Q: What does r2SCAN ΔSCF on r2SCAN+rVV10 geometries give for a surface Ni atom (bonded to 4 Si, and to Cl of the adsorbate; 0.2 Å above the adsorbate-free surface's top heavy atom) beside reacted SiHCl3 (split into Cl2HSi (on Ni and Si) and Cl (on Si)) on clean NiSi(010) (Pnma setting, b the shortest axis) (coverage 0.89 per nm²) (remark: its lab check passed, but had no case like this; the thin slab distorts; the surface is metastable, as it has a lower form; its calibration, in a metal, may not carry over; other products may be lower)?
A: The EB(Ni 2p3/2) (EF = 0, calibrated to one experimental line) is 852.83 eV.

Task: estimate the r2SCAN ΔSCF on r2SCAN+rVV10 geometries result for a surface Ni atom (bonded to 6 Al and 4 Ni, and to C of the adsorbate; level with the adsorbate-free surface's top heavy atom) beside reacted CO2 (split into O (on Al and Ni) and CO (on Ni)) on bare (110) face of NiAl (coverage 1.08 per nm²) (remark: its lab check passed, but had no case like this; other products may be lower).
Answer: EB(Ni 2p3/2) (EF = 0, calibrated to one experimental line) 853.71 eV, Ni 2p3/2 BE shift from the substrate signal 0.84 eV, initial-state Ni 2p3/2 chemical shift referenced to the substrate signal 0.83 eV and ΔBE_final(Ni 2p3/2) vs. substrate peak 0.01 eV